Simulation summary

CrMnRhGe in F-43m
functional: r²SCAN
nearest-neighbour Cr–Ge distance: 2.61 Å
nearest-neighbour Cr–Mn distance: 2.61 Å
nearest-neighbour Mn–Rh distance: 2.61 Å

CaAgO2 in C2/m
functional: r²SCAN
nearest-neighbour Ag–O distance: 2.08 Å
nearest-neighbour Ca–O distance: 2.35 Å

YMgInS4 in Imma
functional: r²SCAN
nearest-neighbour In–S distance: 2.48 Å
nearest-neighbour Mg–S distance: 2.62 Å
nearest-neighbour Y–S distance: 2.71 Å

Cr3Mn2N in P41
functional: r²SCAN
nearest-neighbour Cr–N distance: 2.01 Å
nearest-neighbour Mn–Mn distance: 2.41 Å

BaSr2Au8Sn3 in C2/m
functional: r²SCAN
nearest-neighbour Au–Sn distance: 2.74 Å
nearest-neighbour Au–Au distance: 2.79 Å
nearest-neighbour Sr–Au distance: 3.19 Å
nearest-neighbour Ba–Au distance: 3.24 Å

K2AgCu3F12 in Cm
functional: r²SCAN
nearest-neighbour Cu–F distance: 1.83 Å
nearest-neighbour Ag–F distance: 2.11 Å
nearest-neighbour K–F distance: 2.50 Å

SrZn2GaGe in Imm2
functional: r²SCAN
nearest-neighbour Zn–Ge distance: 2.53 Å
nearest-neighbour Zn–Zn distance: 2.55 Å
nearest-neighbour Zn–Ga distance: 2.57 Å
nearest-neighbour Sr–Ge distance: 3.27 Å

BaAg2F6 in C2/c
functional: r²SCAN
nearest-neighbour Ag–F distance: 2.05 Å
nearest-neighbour Ba–F distance: 2.60 Å

Pd6InGe in P4/mmm
functional: r²SCAN
nearest-neighbour Pd–Ge distance: 2.73 Å
nearest-neighbour Pd–Pd distance: 2.73 Å
nearest-neighbour Pd–In distance: 2.80 Å

Ba2AgGa3Ge4 in P-4m2
functional: r²SCAN
nearest-neighbour Ga–Ge distance: 2.56 Å
nearest-neighbour Ag–Ge distance: 2.71 Å
nearest-neighbour Ba–Ag distance: 3.48 Å

C18H12Cl2N2O in P-1
functional: r2SCAN+rVV10
nearest-neighbour C–H distance: 1.08 Å
nearest-neighbour C–O distance: 1.23 Å
nearest-neighbour C–N distance: 1.33 Å
nearest-neighbour N–N distance: 1.35 Å
nearest-neighbour C–C distance: 1.36 Å
nearest-neighbour C–Cl distance: 1.73 Å

Zr2SiSb3 in P-4m2
functional: r²SCAN
nearest-neighbour Si–Sb distance: 2.77 Å
nearest-neighbour Zr–Sb distance: 2.95 Å
nearest-neighbour Zr–Si distance: 2.95 Å

CsTl2AsCl6 in R-3
functional: r2SCAN+rVV10
nearest-neighbour As–Cl distance: 2.50 Å
nearest-neighbour Tl–Cl distance: 3.15 Å
nearest-neighbour Cs–Cl distance: 3.35 Å

HfZr2Ir2In3 in Amm2
functional: r²SCAN
nearest-neighbour Hf–Ir distance: 2.76 Å
nearest-neighbour Zr–Ir distance: 2.79 Å
nearest-neighbour Ir–In distance: 2.95 Å

Ca4MgGa3 in P4/mmm
functional: r²SCAN
nearest-neighbour Ca–Ga distance: 3.16 Å
nearest-neighbour Ca–Mg distance: 3.26 Å

Sc3ZrCo in C2/m
functional: r²SCAN
nearest-neighbour Zr–Co distance: 2.33 Å
nearest-neighbour Sc–Co distance: 2.38 Å

Li2SmSbS4 in P2/m
functional: r²SCAN
nearest-neighbour Li–S distance: 2.73 Å
nearest-neighbour Sb–S distance: 2.74 Å
nearest-neighbour Sm–S distance: 2.78 Å

CuAl in P212121
functional: r²SCAN
nearest-neighbour Cu–Al distance: 2.47 Å

SrAgPb2Cl8 in P2/m
functional: r2SCAN+rVV10
nearest-neighbour Ag–Cl distance: 2.54 Å
nearest-neighbour Pb–Cl distance: 2.77 Å
nearest-neighbour Sr–Cl distance: 2.85 Å

As2S3 in R-3m
functional: r2SCAN+rVV10
nearest-neighbour As–S distance: 2.48 Å

C10H15ClN4O2S in P-1
functional: r2SCAN+rVV10
nearest-neighbour C–S distance: 1.67 Å
nearest-neighbour H–Cl distance: 2.06 Å

Rh9Ir2Pt in P4/mmm
functional: r²SCAN
nearest-neighbour Rh–Ir distance: 2.66 Å
nearest-neighbour Rh–Rh distance: 2.69 Å
nearest-neighbour Rh–Pt distance: 2.70 Å

TlPu2I6 in P-31m
functional: r2SCAN+rVV10
nearest-neighbour Pu–I distance: 3.15 Å
nearest-neighbour Tl–I distance: 3.44 Å

Tl2CuNiF6 in P4/mmm
functional: r2SCAN+U
nearest-neighbour Cu–F distance: 2.00 Å
nearest-neighbour Ni–F distance: 2.00 Å
nearest-neighbour Tl–F distance: 2.83 Å